Computed values

amorphous InGaZnO4 with a surface OH density of 6.9 nm⁻², C atom (bonded to 2 H, C and Zn; one of 2 alike) of intact adsorbed ZnEt2, at a coverage of 0.43/nm²; r²SCAN on r²SCAN+rVV10 geometries (remark: one small patch, and a learned potential made the glass; the surface is metastable, as it has a lower form); ground-state partial charge on C from Bader analysis: -0.32 e; Q_Bader of C (final state, incl. core-hole charge): -1.11 e; change in adsorbate Bader electron population from the ground state to the core-hole state (overestimates electron transfer): 0.12; highest minus lowest initial-state C 1s core-level shift (CLS) among like atoms: 0.09 eV
bare Pt(111), C atom (in C3H9Si; bonded to 3 H and Si; one of 3 alike) of the adsorbed product of the step SiHMe3 → SiMe3* + H*, coverage 0.94 per nm²; r²SCAN on r²SCAN+rVV10 geometries (remark: the program warned about the relaxation's electronic state; the product may have lower forms); ground-state partial charge on C from Bader analysis: -0.74 e; Q_Bader of C (final state, incl. core-hole charge): -1.40 e; change in adsorbate Bader electron population from the ground state to the core-hole state (overestimates electron transfer): 0.38